DFT results

At the B3LYP-D4/C-PCM with 12 explicit outer waters level, the uncharged aqueous species [Hg(CH<sub>2</sub>N<sub>5</sub>)(OH)(H<sub>2</sub>O)<sub>2</sub>] (seesaw, singlet, ligand bound by 1 ring N; ligand, in any protonation state: 5-aminotetrazolate) shows an average Hg–N(ring) bond length of 2.064 angstrom, an average mercury–hydroxide bond distance of 2.013 angstrom, a mean Hg–O(H2O) bond length of 2.734 angstrom, a no. of H-bonds donated to outer H₂O of 5 and a hydrogen-bond number N<sub>HB</sub> (donor: outer waters, acceptor: solute) of 5.